Cu8In6Sn6BiSb3 in Pm | hybrid DFT (HSE06) | calculated VBM–CBM gap 0.00 eV
RbO2F2(1 0 0) surface in C2/m, 10.0-Å-thick slab | DFT (PBEsol) | average nearest-neighbour interatomic distance 1.795 Å | geometric slab thickness excluding atomic radii 7.214 Å | minimum interatomic distance 1.173 Å
Ti2Pd3Ag in P4/mmm | MACE-MPA-0 (machine-learned potential) | elastic stiffness c44 52.86 GPa | polycrystalline Poisson's ratio ν (Hill average) 0.371 | isotropic aggregate VP 4.359 km/s | polycrystalline shear wave velocity 1.976 km/s | θD from elastic constants 262.4 K
ScGeTaO6 in P42nm | GAM | hole effective mass (harmonic mean over directions) 2.061 mₑ
Ba3CaTe4 in P2/c | hybrid DFT (HSE06) | calculated maximum gap around the Fermi energy 2.290 eV | calculated energy of the lowest unoccupied state relative to the highest occupied state 2.290 eV
Fe3N2(0 0 1) surface in Pnma, 22.0-Å-thick slab | hybrid DFT (HSE06) | net spin moment 1.88 μB/atom
titanium digermanide (TiGe2), thin film exposing the (0001) face, ca. 11 Å thick, outermost titanium exchanged for hafnium | hybrid DFT (HSE06) | density of states within about 0.2 eV of the Fermi energy 0.354 states/eV per atom
NiCuSn2(11-20) surface in P-3m1, 8.0-Å-thick slab | DFT (r2SCAN) | density of states within about 0.2 eV of the Fermi energy 0.620 states/eV per atom
Pd20Te7 in R-3, Pt substituting for Pd (site 3 of 4), 1 in 20 | hybrid DFT (HSE06) | density of states within about 0.4 eV of the Fermi energy 0.328 states/eV per atom
Pd6AuIn8(10-11) surface in R-3, 12.5-Å-thick slab | DFT (PBEsol) | WF 4.38 eV
Y2Ge3 in Immm | DFT (r2SCAN) | a 4.060 Å | unit-cell edge length b 6.417 Å | unit-cell edge length c 8.367 Å | density 6.029 g/cc | average nearest-neighbour interatomic distance 2.776 Å | minimum interatomic distance 2.541 Å
MgCdZn4O6(1 0 0) surface in C2/m, 6.5-Å-thick slab | DFT (r2SCAN) | average nearest-neighbour interatomic distance 2.152 Å | geometric slab thickness excluding atomic radii 4.577 Å | minimum interatomic distance 2.068 Å